Calculated properties

Zn3NiY (P2_1/m), (010) face, 8.0 Å film by HSE12s -> electron work function 3.68 eV
Sr3Mg2Au3Sn (Amm2), (010) surface, 6.7 Å film by HSE12s (remark: doubtful) -> electron work function 2.70 eV
Mo3VTa2 (P4/mmm), (110) face, 8.9 Å film by HISS+SOC -> electron work function 4.80 eV
Zr2AgIn (P4/mmm), (110) surface, 8.8 Å film by HISS -> electron work function 3.90 eV
Zr3CoGe2 (Pnma), (001) surface, 5.2 Å film by LDA -> electron work function 4.16 eV
MnSi2, (001) slab, about 15 Å thick, with Ge for the outermost Si by LDA -> electron work function 5.05 eV
CoFeSi (Pnma), (010) face, 3.7 Å film by HSE06 (remark: doubtful) -> electron work function 4.35 eV
La2Sr (P-3m1), (10-10) face, 13.1 Å film by r²SCAN -> electron work function 2.75 eV
GaPtCoMn, (110) slab, about 8 Å thick, with Ir for the outermost Co by HSE06 -> electron work function 4.69 eV
Al3CoRu2 (P4/nmm), (100) face, 4.1 Å film by PBEsol -> electron work function 4.70 eV
GaInPt4Y2 (P-3m1), (10-10) face, 3.8 Å film by r2SCAN+D3(BJ) -> electron work function 3.66 eV
NaCl-type NdP, (001) face, 8.7 Å film by PBEsol (remark: doubtful: the run may have ended in a false, metastable or unconverged electronic or spin state) -> electron work function 3.79 eV
YGeS (I4/mmm), (100) surface, 3.7 Å film by HSE06 -> electron work function 4.44 eV
Ni2Ti3 (P4/mmm), (110) face, 4.2 Å film by r2SCAN+rVV10 -> electron work function 4.08 eV
NiHf4Ge4 (C2/m), (110) face, 10.4 Å film by HSE06 -> electron work function 4.54 eV
Ir2Mo, (001) slab, about 11 Å thick ({0001} on the underlying hexagonal axes), with Co for the outermost Ir by HSE06 (remark: doubtful) -> electron work function 4.24 eV
Al2TaTi3C2 (P3m1), (11-20) face, 7.6 Å film by PBEsol -> electron work function 3.42 eV
GaFeZr4 (P4/mcc), (110) face, 4.6 Å film by HSE06 -> electron work function 3.39 eV
TiNi3Zn2 (P-3m1), (10-10) surface, 10.6 Å film by r²SCAN -> electron work function 3.97 eV
NbVO4 (C2/c), (010) face, 10.0 Å film by PBEsol -> electron work function 5.33 eV
GaInTi4 (C2/m), (100) face, 13.5 Å film by r²SCAN -> electron work function 3.85 eV
Ni2CoFe (P-3m1), (11-20) face, 7.4 Å film by HSE06 (remark: doubtful: the run may have ended in a false, metastable or unconverged electronic or spin state) -> electron work function 4.31 eV
WTaN (P3m1), (11-20) face, 7.6 Å film by PBEsol -> electron work function 4.09 eV
Cu3Co (C2/m), (010) face, 3.7 Å film by HISS -> electron work function 4.28 eV